## SmCoSn (P4/nmm, #129)
r²SCAN results
remark: doubtful: it includes the strain energy of another functional's geometry
energy of formation: -0.37 eV/atom

## TaWCo3Ni3 (Amm2, #38)
r²SCAN results
energy of formation: -0.09 eV/atom

## USiS (P4/nmm, #129)
rVV10 results
energy of formation: -1.07 eV/atom

## Ba3SiO (Imma, #74)
WC results
remark: doubtful: it includes the strain energy of another functional's geometry
energy of formation: -1.25 eV/atom

## WPtSe2Te2 (P-3m1, #164)
vdW-DF-cx results
remark: doubtful: it includes the strain energy of another functional's geometry
energy of formation: -0.10 eV/atom

## Ca4Au2S (P21/m, #11)
HSE results
remark: doubtful: it includes the strain energy of another functional's geometry
energy of formation: -0.84 eV/atom

## In2ZnSnSe4 (I-42m, #121)
SevenNet-0 (machine-learned potential) results
energy of formation: -0.41 eV/atom

## SrRuO3 (P63mc)
DFT-LDA results
remark: doubtful: it includes the strain energy of another functional's geometry
energy of formation: -2.09 eV/atom

## C2H6Hg (P21/c, #14)
DFT-LDA results
remark: doubtful: it includes the strain energy of another functional's geometry
energy of formation: -0.04 eV/atom

## Ti5Co7 (P-3m1)
r²SCAN results
remark: doubtful: it includes the strain energy of another functional's geometry
energy of formation: -0.21 eV/atom

## HfZr2CrC4 (C2/m)
GGA-PBEsol results
energy of formation: -0.58 eV/atom

## C5H8Cl8Ta2O5 (P21/c, #14)
DFT-LDA results
remark: doubtful: it includes the strain energy of another functional's geometry
energy of formation: -1.11 eV/atom

## In4CdS3 (P2/c)
GGA-PBEsol results
energy of formation: -0.31 eV/atom

## MoRuCo (P63/mmc, #194)
DFT-LDA results
energy of formation: -0.06 eV/atom

## Ga5N2Sb3 (R3m, #160)
GGA-PBEsol results
energy of formation: 0.17 eV/atom

## V3In (P63/mmc, #194)
RPA@r2SCAN results
energy of formation: 0.08 eV/atom